DFT results

| formula | case | theory | remark | shortest O–Al bond length [angstrom] | length of the longest oxygen–aluminum bond [angstrom] | bond length between surface O and adsorbate Al [angstrom] |
|---|---|---|---|---|---|---|
| hydroxylated α-Al₂O₃(0001) slab carrying 15.3 bridging OH groups per square nanometer of surface | surface O atom (bonded to 2 Al, and to Al of the adsorbate; level with the adsorbate-free surface's top heavy atom; one of 2 alike) beside the adsorbed product of the step O-H* + O-AlBr2* → (O)2AlBr* + HBr (earlier: AlBr3 monomer binds at O-H and loses Br as HBr), surface coverage 0.73 nm⁻² | r²SCAN+rVV10 | the product may have lower forms | 1.80 | 1.88 | 1.72 |